Simulation summary

[r²SCAN+rVV10] Cl-terminated Si(100)-(2×1), one Cl per surface dimer atom, BCl3 adsorbed, slab cell with a surface area of 1.18 nm²: minimum interatomic distance between B of the adsorbed molecule and Cl of the substrate surface = 3.33 Å
[PBEsol on r²SCAN+rVV10 geometries] tetragonal PbTiO3(001) thin film (space group P4mm) with platinum (001) top and bottom electrodes shorted together, 16 cation planes thick, ending in TiO2 below and PbO above, fcc Pt strained to fit the film, abrupt single-domain model, polarized away from the top interface (remark: the same calculation in HSE06 missed its lab check; a band edge is near the Fermi level in r2SCAN+rVV10, so carriers may spill into the film): E_C − E_F at the interface that the polarisation points away from = 0.98 eV, Schottky barrier for electrons Φ_Bn (P toward the contact) = -0.05 eV, Schottky barrier for holes Φ_Bp (P away from the contact) = 0.66 eV, hole Schottky barrier height with polarization pointing toward the interface = 1.70 eV
[transition-state theory on r²SCAN+rVV10] clean ruthenium (0001) surface, reaction HfCp(OMe)3 → C8H13HfO3* + H* (by C-H scission; HfCp(OMe)3 = (cyclopentadienyl)trimethoxohafnium) at a full inhibitor layer of acetylacetone (enol) (bound by Hacac → C5H7O2* + ½ H2; 2.5 per nm²), less one molecule per cell,, supercell area 1.57 nm², p_gas = 10 Pa (remark: not checked against measurements; an unconfirmed saddle; assumes that the H is carried off; other bonds change too; with estimated vibrations): log₁₀ of the net reaction rate per surface site (s⁻¹) at 150 °C, side reactions ignored = 3.5, log₁₀ of the net reaction rate per surface site (s⁻¹) at 250 °C, side reactions ignored = 1.8, log₁₀ of the net reaction rate per surface site (s⁻¹) at 350 °C, side reactions ignored = 0.5
[r²SCAN with HSE06 band edges] 4H-SiC (space group P63mc), O on C's site, on the 2b site with 4 Si neighbours at a mean 1.88 Å, in the growth that favours it most, with chemical potentials relative to the elements of -4.53 eV for O and -0.59 eV for C (remark: not checked against measurements): defect formation energy at the valence band maximum (q = +2) = -0.53 eV, defect formation energy at the valence band maximum (q = +1) = 1.63 eV, defect formation energy at the valence band maximum (q = 0) = 4.27 eV, defect formation energy at mid-gap = 2.61 eV
[dielectric-dependent range-separated hybrid r²SCAN] Pd adsorbed on free-standing single-layer InSe (remark: a charge is only barely stable; such values missed their lab check): trap level E_t − E_v (0/-1) = 3.11 eV, trap depth E_c − E_t (0/-1) = 0.07 eV, (0/-1) charge transition level relative to the vacuum level = -3.83 eV
[r²SCAN-D4//ωB97X-D3(BJ)] the gas-phase dissociation SiH3(SH) → SiH3 + SH (remark: not checked against measurements): bond dissociation energy D_0 = 3.56 eV
[r²SCAN + Landauer transport] Σ51 (117)[1-10] symmetric tilt grain boundary in bcc Mo (remark: this method missed its lab check): AR = 0.690 fΩ m², average reflection probability R = 46.0 %, G/A (Landauer) = 0.6675 ×10¹⁵ S/m²
[PBEsol ΔSCF on r²SCAN+rVV10 geometries] ZrO2(-111) (monoclinic, hydroxylated, bridging OH at 4.5 nm⁻²), surface O atom (bonded to 2 H and Zr; accepting an H bond from O, donating an H bond to O; 0.7 Å above the adsorbate-free surface's top heavy atom) beside reacted H2O2 (split into HO2 (on Zr) and H (on O)), coverage = 0.75/nm2 (remark: its lab check passed, but had no case like this; other products may be lower): O 1s binding energy (referenced to the vacuum level of the adsorbate-free surface, calibrated to one measured line) = 538.48 eV, O 1s binding energy shift relative to the substrate peak = 3.65 eV
[PBEsol on HSE06 geometries] sinoite (disilicon dinitride oxide), Si-site Sn, charge state -1, total spin 1/2, approximate point group C1 (remark: this charge is never the stable one): net unpaired spin on all nitrogen atoms combined = 0.31 electrons, net unpaired spin on all oxygen atoms combined = 0.23 electrons, net unpaired spin on all silicon atoms combined = 0.05 electrons, net unpaired spin on all tin atoms combined = 0.40 electrons
[ωB97X-D3(BJ)] gaseous GaMe(NCO)⁻, singlet, anion of: (isocyanato)(methyl)gallium: charge on the Ga atom from Hirshfeld population analysis (HPA) = -0.04 e, sum of Hirshfeld atomic charges over the CH3 ligand = -0.36 e, Hirshfeld charge on the isocyanato ligand = -0.60 e
[harmonic transition-state theory on rev-vdW-DF2] the reaction cyclo[CH(SiI2)CHCHCHCH]* → (Cp)* + SiI2* on Si-terminated TiSi(210) (axes b < c < a) (remark: this method missed its lab check on barriers; a bond is so stretched that an adsorbate may be little more than its pieces; close to its periodic image, so may depend on the cell's size; the saddle is mainly another motion than the bond's breaking; further bonds break past the saddle): log10 k_b (s⁻¹ per site, unit coverages) at 300 °C = 7.4
[r²SCAN+rVV10] amorphous SiO2 with 4.1 OH per nm², reaction Ru(PhEt)(Et-chd) → Ru(PhEt)* + Et-chd (Ru(PhEt)(Et-chd) = (1-ethyl-1,4-cyclohexadiene)(ethylbenzene)ruthenium) at a full inhibitor layer of bis(dimethylamino)dimethylsilane (bound by SiMe2(NMe2)2 + H* → SiC4H12N* + C2H7N; 2.1 per nm²), 1.45 nm² cell (remark: not checked against measurements; a spectator ligand has slipped on or left its metal; one patch of a glass that a learned potential made; other bonds change too; the slab has a lower form): reaction energy including product desorption, relative to the separated reactants = 2.36 eV